Crystal & Space group & System & lab value & Theory & Remark & Result \\
\hline
Nb3MoO8 & Cmmm & -1% biaxial strain in the (100) plane & - & r²SCAN & - & density of states within about 0.4 eV of the Fermi level 0.267 states/eV per atom; spin polarisation near the Fermi level -29.11 %; largest spin moment on one atom 1.964 μB; energy relative to the unstrained cell 4.997 meV/atom; mean in-plane stress, positive in tension -6.226 GPa \\
trigonal Nb$_{4}$S$_{5}$Se$_{3}$ & #156 & +2% isotropic strain within the (0001) plane & - & rev-vdW-DF2 & doubtful & density of states within about 0.4 eV of the Fermi level 0.713 states/eV per atom \\
trigonal Se$_{7}$TeW$_{2}$Zr$_{2}$ & #156 & using the W$_{2}$Mo$_{2}$Se$_{7}$Te cell parameters & - & rev-vdW-DF2 & - & density of states within about 0.4 eV of the Fermi level 0.459 states/eV per atom \\
AgCuAl3 & P3m1 & -0.8% biaxial strain in the (0001) plane & - & GGA-PBEsol & - & density of states within about 0.4 eV of the Fermi level 0.280 states/eV per atom; energy relative to the unstrained cell 1.146 meV/atom; mean in-plane stress, positive in tension -1.481 GPa \\
trigonal Ag$_{9}$In$_{5}$ & #156 & - & - & GGA-PBEsol & - & density of states within about 0.4 eV of the Fermi level 0.353 states/eV per atom \\
trigonal Al$_{5}$InN$_{5}$Sb & #156 & +1% isotropic strain within the (0001) plane & - & GGA-PBEsol & doubtful & density of states within about 0.4 eV of the Fermi level 0.134 states/eV per atom \\
trigonal IrNi$_{7}$Si$_{4}$ & #164 & - & - & GGA-PBE & - & density of states within about 0.4 eV of the Fermi level 0.516 states/eV per atom \\
Hf5ZrN6 & P-6m2 & at 16 GPa & - & AM05 & - & density of states within about 0.4 eV of the Fermi level 0.229 states/eV per atom \\
cubic MgNiO$_{8}$Ti$_{4}$ & #216 & using the MgNiCr$_{4}$O$_{8}$ cell parameters & - & GGA-PBEsol & doubtful & density of states within about 0.4 eV of the Fermi level 0.511 states/eV per atom \\
trigonal Ag$_{2}$Au$_{3}$In$_{3}$Pd$_{4}$ & #164 & 6 GPa & - & SCAN & - & density of states within about 0.4 eV of the Fermi level 0.314 states/eV per atom \\
orthorhombic HfNb$_{2}$O$_{8}$Ti & #35 & -1.5% uniaxial strain parallel to [001] & - & LAK & doubtful: the run may have ended in a false, metastable or unconverged electronic or spin state & density of states within about 0.4 eV of the Fermi level 0.456 states/eV per atom; spin polarisation near the Fermi level 1.00 %; largest spin moment on one atom 0.220 μB \\
hexagonal S$_{6}$SnTa$_{3}$ & #193 & -2% isotropic strain within the (11$\bar{2}$0) plane & - & GGA-PBEsol & - & density of states within about 0.4 eV of the Fermi level 0.257 states/eV per atom; energy relative to the unstrained cell 8.620 meV/atom; mean in-plane stress, positive in tension -3.333 GPa \\
monoclinic AsGa$_{2}$N & #8 & +1% biaxial (001) strain at constant perpendicular cell length & - & LDA & - & density of states within about 0.4 eV of the Fermi level 0.073 states/eV per atom \\
trigonal Mo$_{3}$Se$_{4}$Te$_{4}$Ti & #156 & -2% isotropic strain within the (0001) plane & - & PBE+D3(BJ) & - & density of states within about 0.4 eV of the Fermi level 0.340 states/eV per atom; energy relative to the unstrained cell 9.763 meV/atom; mean in-plane stress, positive in tension -3.438 GPa \\
Co3NiSi8 & Pm-3m & at 4 GPa & - & GGA-PBEsol & - & density of states within about 0.4 eV of the Fermi level 0.284 states/eV per atom \\
orthorhombic Ni$_{4}$PdSi$_{10}$ & #71 & - & - & GGA-PBEsol & - & density of states within about 0.4 eV of the Fermi level 0.301 states/eV per atom \\
Sr4MoFe3O12 & P4/mmm & -1.5% uniaxial strain along [100] & - & GGA-PBEsol & - & density of states within about 0.4 eV of the Fermi level 0.308 states/eV per atom; spin polarisation near the Fermi level -32.70 %; largest spin moment on one atom 2.988 μB; uniaxial stress, positive in tension -2.444 GPa \\
TaSeTe & P3m1 & - & - & PBE+D3(BJ) & - & density of states within about 0.4 eV of the Fermi level 0.713 states/eV per atom \\
orthorhombic Co$_{2}$RuSi$_{8}$Ti & #47 & using the RuCo$_{2}$NiSi$_{8}$ cell parameters & - & GGA-PBEsol & - & density of states within about 0.4 eV of the Fermi level 0.497 states/eV per atom \\
Bi8Se3S & P3m1 & - & - & GGA-PBE & - & density of states within about 0.4 eV of the Fermi level 0.443 states/eV per atom \\
PdSe2 & Pa-3 & +1.6% biaxial strain in the (111) plane & - & r²SCAN+rVV10 & - & density of states within about 0.4 eV of the Fermi level 0.553 states/eV per atom \\
monoclinic S$_{4}$SnW & #10 & - & - & rVV10 & - & density of states within about 0.4 eV of the Fermi level 0.359 states/eV per atom \\
cubic Al$_{3}$Te$_{4}$ & #227 & - & - & r²SCAN & - & density of states within about 0.4 eV of the Fermi level 0.261 states/eV per atom \\
hexagonal Fe$_{5}$Si$_{3}$ & #193 & -2.4% isotropic strain within the (0001) plane & unstrained Fe5Si3 (D8_8 (Mn5Si3 type), P63/mcm): ordered moment 1.05 μB (for Fe, 0 K, 4d site) & r²SCAN & - & density of states within about 0.4 eV of the Fermi level 0.634 states/eV per atom; spin polarisation near the Fermi level -51.60 %; largest spin moment on one atom 2.106 μB \\
tetragonal Al$_{4}$RhRu$_{3}$ & #123 & P4/mmm ordering, 50% unlike pairs & - & rVV10 & doubtful & density of states within about 0.4 eV of the Fermi level 0.616 states/eV per atom \\
CsCl-type MnZn & - & - & Mn0.50Zn0.50 (alloy, β1, CsCl type, Pm-3m): ordered moment 3.4 μB (for Mn, canted, total Mn moment, neutron diffraction) & LDA (VWN) & - & density of states within about 0.4 eV of the Fermi level 0.707 states/eV per atom; largest spin moment on one atom 3.217 μB \\
orthorhombic MoNb$_{2}$O$_{8}$Zr & #25 & +1.5% uniaxial strain parallel to [010] & - & revPBE & doubtful: the cells may be in different spin or electronic states, so their differences needn't come from the stated change & density of states within about 0.4 eV of the Fermi level 0.575 states/eV per atom; spin polarisation near the Fermi level -12.91 %; largest spin moment on one atom 1.101 μB \\
W4PtSi7 & Amm2 & at 4 GPa & - & GGA-PBEsol & - & density of states within about 0.4 eV of the Fermi level 0.422 states/eV per atom \\
monoclinic CMoNTi & #6 & - & - & LAK & - & density of states within about 0.4 eV of the Fermi level 0.267 states/eV per atom \\
cubic AuMn & #221 & - & AuMn (phase not stated): ordered moment 4.6 μB (for Mn, neutron diffraction) & r²SCAN & - & density of states within about 0.4 eV of the Fermi level 0.424 states/eV per atom; highest zone-centre vibration of the computed cell 178.3 cm⁻¹; largest spin moment on one atom 4.220 μB \\
Ta3Nb4Ru7 & P4mm & +1.5% biaxial strain in the (001) plane & - & GGA-PBEsol & - & density of states within about 0.4 eV of the Fermi level 0.982 states/eV per atom \\
Ge4Si5C5 & Cm & -1.2% uniaxial strain along [100] & - & GFN1-xTB (tight binding) & - & density of states within about 0.4 eV of the Fermi level 0.136 states/eV per atom; energy relative to the unstrained cell 5.728 meV/atom; uniaxial stress, positive in tension -0.512 GPa \\